First-principles data

Q: What does DFT (r2SCAN) give for an O atom (bonded to 1 In and 2 Ga; 2.71 Å from the defect) at interstitial H (charge -1; as a hydroxyl; nearest metals Zn at 2.3 Å, Ga at 2.3 Å, In at 2.6 Å, In at 2.8 Å and In at 2.8 Å) in low-density amorphous InGaZnO$_4$ (4.75 g/cm³) (remark: not checked against measurements; a learned potential made the glass; it may ionize in a larger cell; metals trap two of the electrons, and in HSE06 such forms are almost never as stable as charge +1; includes a lasting rearrangement of the glass; without the cell's charged background, about 0.2 eV higher per unit of positive charge; with the core hole its sign may differ)?
A: The O 1s binding energy shift without final-state effects, relative to the O average in the defect-free film is 0.12 eV and the initial-state contribution to the O 1s binding energy shift, referenced to the same atom with no defect present is -0.09 eV.